Crystal, Space group, Theory, Result
tetragonal SrZnAl2Ge, I4mm, r2SCAN meta-GGA, volume 20.5 Å³ per atom
tetragonal Zr2Hg, I4/mmm, r2SCAN meta-GGA, magnetic moment 0.00 μB per atom
tetragonal RbC2O4F, P4/mbm, r2SCAN meta-GGA, volume 17.4 Å³ per atom
AuGaSe2, Ibam, r2SCAN+rVV10, magnetic moment 0.00 μB per atom